Computed values

SevenNet-0 (machine-learned potential) run on Zr2FeCoNi2GaAl (space group Pmm2, No. 25) finished: formation energy = -0.5 eV/atom
PBEsol run on Mo2Ir3Zn (space group P4/mmm, No. 123) finished: formation energy = -0.3 eV/atom
HSE06 run on CdZn2STe2 (space group C222, No. 21), +2% (001) biaxial strain, out-of-plane dimension fixed finished: theoretical smallest direct gap = 0.749 eV, energy relative to the unstrained cell = 7.170 meV/atom, mean in-plane stress, positive in tension = 2.209 GPa
vdW-DF run on Mg3ZnS2Se2 (space group P3m1, No. 156) finished: formation energy = -1.4 eV/atom
rev-vdW-DF2 run on Al3B5N6Sb2 (space group Pm, No. 6) finished: formation energy = -0.3 eV/atom
r2SCAN run on Cd3Sn2Se2Te3 (space group C2/m, No. 12) finished: volume = 28 Å³/atom
SG4 run on SrLa2SnO6 (space group R-3) finished: elastic constant C13 = 38.10 GPa, elastic constant C33 = 137.2 GPa, elastic constant C44 = 38.31 GPa, Poisson's ratio (Hill average) = 0.281, longitudinal speed of sound in a polycrystal = 5.035 km/s, transverse speed of sound in a polycrystal = 2.776 km/s
rev-vdW-DF2 run on MoSn2S2Se4 (space group P3m1), at 4.5 GPa finished: theoretical band gap = 0.0 eV
PBEsol run on Cs4CdZnGe2 (space group C2/m, No. 12), -3% isotropic strain within the (001) plane finished: electron effective mass = 0.38 m_e
TASK run on AgCuIn2Te4 (space group I-42m, No. 121) finished: electron effective mass = 0.08 m_e
PBEsol run on TiCo (space group Pnma, No. 62) finished: density of states within about 0.2 eV of the Fermi level = 0.837 states/eV per atom
r2SCAN run on BaNbB4 (space group P6/mmm) finished: bulk modulus = 167 GPa
r2SCAN run on Mn7Co (space group R-3m, No. 166) finished: volume = 15 Å³/atom
HSE06 run on K2CdCl4 (space group C2/m, No. 12) (remark: doubtful: it includes the strain energy of another functional's geometry) finished: formation energy = -1.7 eV/atom
r2SCAN run on Nb2RuAg3 (space group P63/mmc, No. 194) finished: lowest optical phonon at the zone centre (negative if imaginary) = -80.66 cm⁻¹
PBEsol run on Li8Ba2Bi3Sb (space group Pm, No. 6) finished: lattice constant a = 8.309 Å, lattice constant b = 4.799 Å, lattice constant c = 9.170 Å, density = 5.140 g/cm³, mean distance to the nearest neighbour = 2.918 Å, β of the conventional cell = 107.6 °